DFT results

Q: What does HSE06 on r2SCAN geometries give for interstitial Cu at the Sb core of the 90° Shockley partial in GaSb in F-43m (Burgers vector 1/6⟨112⟩, line along ⟨110⟩, glide plane (111), core structure: glide set, with the double-period reconstruction, one defect per 17.3 Å of line) (remark: not checked against measurements; includes the potential of a charged line, which depends on the cell; an electronic state is unsure)?
A: The ε(-1/-3) − E_VBM,bulk at the core is 0.39 eV.

Task: estimate the r2SCAN on HSE06 geometries result for a Ga monovacancy neighboring In substituting for Ga in monoclinic gallium(III) oxide (charge -2, spin 1/2, on the Ga site with 4 O at a mean 1.84 Å and the Ga site with 6 O at a mean 2.00 Å, about Cs symmetry, nucleus: Ga with 6 O at 1.87 to 2.19 Å, part of the defect, 6.53 Å from the atom with the most spin).
Answer: ⁶⁹Ga nuclear quadrupole coupling eQV_zz/h -35.6 MHz and net spin within the atom's Voronoi cell 0.000 electrons

Q: What does HSE06 give for Sc substituting for Si neighboring B substituting for Si in 4H-silicon carbide in P63mc (4H polytype, charge -1, spin 1/2, on the hexagonal site of Si and the quasi-cubic site of Si, about Cs symmetry, nucleus: C with 1 B at 1.74 Å and 3 Si at 1.89 Å, 2.71 Å from the atom with the most spin, mean of 2 alike)?
A: The principal ¹³C hyperfine coupling constant of smallest magnitude is 11.7 MHz, the intermediate-magnitude principal value of the ¹³C hyperfine tensor is 11.9 MHz, the largest-magnitude principal value of the ¹³C hyperfine tensor is 20.4 MHz and the core-polarization contribution to the ¹³C isotropic hyperfine coupling constant is -2.57 MHz.

Task: estimate the r2SCAN+rVV10 result for one He atom in vitreous La2O3 (at one cell's lowest site, centred 0.63 Å from the nearest atom of the undisturbed glass, closest contact He to La 2.69 Å, at rest) (remark: a learned potential made the glass; bonds of the glass change; counted from a lower form of the glass).
Answer: maximum guest harmonic frequency in the frozen-host approximation 360 cm⁻¹, 2nd highest harmonic frequency of the guest (host atoms fixed) 250 cm⁻¹ and 3rd highest harmonic vibrational wavenumber of the guest in the rigid glass 140 cm⁻¹